Calculated properties

HSE06 hybrid DFT gives WZnO₄ in P2/c, No. 13 a computed smallest direct gap of 4.44 eV. r2SCAN meta-GGA predicts that CuZn2GaTe4 in I-42m has a bulk modulus K of 52 GPa. HSE06 hybrid DFT gives Y2SiTe in R-3m a computed band gap E_g of 0.00 eV. r2SCAN meta-GGA gives ZnCo₄Si₃ in R3, No. 146 a formation energy of -0.34 eV per atom. HSE06 hybrid DFT predicts that Ti₂MnZnO₆ in R3, No. 146 has a formation energy of -2.64 eV per atom. HSE06 hybrid DFT gives Hf₃GeO₈ in I4̄2m, No. 121 a total magnetic moment per atom of 0.00 μ_B/atom. r2SCAN meta-GGA gives Al₂InN₃ in Cmc2₁, No. 36 a formation energy of -1.08 eV per atom. r2SCAN meta-GGA gives Ti₄CN₃ in C2/m, No. 12 an average volume per atom of 9.6 Å3/atom. r2SCAN meta-GGA gives CrThB₄ in Pbam, No. 55 a density of 8.43 g/cm3, a decomposition energy (negative if stable) of -17 meV atom⁻¹, a cohesive energy of 6.27 eV per atom and an electronic DOS g(E_F) of 0.22 per eV per atom. r2SCAN meta-GGA predicts that Ga₆Fe₆Zr in Immm, No. 71 has an average volume per atom of 13.9 Å3/atom. AFQMC on cohesion (with the RPA's size correction) predicts that SrSi6N8 in Imm2 has an atomisation energy per atom calculated with AFQMC of 5.898 eV per atom and a ratio of the correlation contribution to the total cohesive energy of 37 %. r2SCAN meta-GGA predicts that Mn₄As₃ in C2/m, No. 12 has a modulus of rigidity of 38 GPa and a Young's modulus (Y) of 95 GPa.